Calculated properties

DFT-PBEsol predicts that Ga3NO3 [R-3m] (on the lattice of Al3NO3) has a calculated electronic band gap of 2.6 eV. HISS gives rhombohedral Cd₄SSe₂Te [R3m] (+2% biaxial strain in the (10-10) plane, other dimensions held) a calculated electronic band gap of 1.0 eV. DFT-r2SCAN predicts that tetragonal InO₈V₂Y [I-4] has a calculated electronic band gap of 2.5 eV. DFT-r2SCAN predicts that trigonal Pb₂Se₂SnTe [P3m1] has a heat of formation of -0.5 eV per atom. r²SCAN+D3(BJ) gives cubic KLaO₆Si₂ [Fm-3m] (remark: without LO-TO splitting) a highest optical phonon frequency at Γ of 833 cm⁻¹. DFT-r2SCAN gives monoclinic Al₄N₃Sb [Cm] a theoretical density of 3.795 g/cm^3, an average nearest-neighbor distance ⟨dNN⟩ of 1.969 angstrom, a cell parameter a of 11.63 angstrom, a lattice parameter b of 3.210 angstrom, a unit cell dimension c of 6.472 angstrom and an angle β between the conventional lattice vectors a and c of 100.4 degrees. r²SCAN+SOC gives rhombohedral Al₂As₃In₃P₂ [R3m] a calculated electronic band gap of 1.0 eV. DFT-HSE06 predicts that tetragonal GeMnRb₂S₄ [I-42m] (on the lattice of Rb2MnSnS4) has a maximum zone-centre vibrational frequency of the computational cell of 389.9 cm⁻¹ and a largest on-site spin moment of 4.549 μ_B. MS2 gives monoclinic AsBaISe₂Sr₃ [Pm] (remark: doubtful: it includes the strain energy of another functional's geometry) a mixing enthalpy with respect to P2/m Ba₄AsSe₂I and P2/m Sr₄AsSe₂I of 8.327 meV per atom. DFT-r2SCAN predicts that tetragonal AgGeInSe₄ [I-4] (+1% uniaxial strain along [001]) has a lowest Γ-point phonon frequency excluding acoustic modes (imaginary reported as negative) of 46.05 cm⁻¹. optB86b-vdW predicts that orthorhombic AlB₂GaP₄ [Amm2] has a V/N of 16 Å^3/atom. DFT-r2SCAN gives orthorhombic CaIn₂Te₄ [Cccm] a heat of formation of -0.8 eV per atom.